compound & space group & system & functional & result \\
\hline
beta-MoGe$_2$ & - & - & HISS & density of states within about 0.4 eV of the Fermi energy 0.078 states/eV per atom \\
hexagonal WRh$_3$ & P6$_3$/mmc, hexagonal & cobalt substituting for rhodium ($\mathrm{Co_{Rh}}$), 1 out of 18 & HSE06 hybrid DFT & density of states within about 0.4 eV of the Fermi energy 0.399 states/eV per atom; spin polarisation of the electronic states near the Fermi level -5.80 % \\
tetragonal Co$_2$HfSi$_2$ & I4/mmm, tetragonal & iridium substituting for cobalt ($\mathrm{Ir_{Co}}$), 1 out of 10 & r2SCAN meta-GGA & density of states within about 0.4 eV of the Fermi energy 0.459 states/eV per atom \\
rhombohedral TiTaCN & R3m, rhombohedral & neutral interstitial boron ($\mathrm{B_{i}}$), simulation box of 28 atoms & rSCAN & density of states within about 0.4 eV of the Fermi energy 0.317 states/eV per atom \\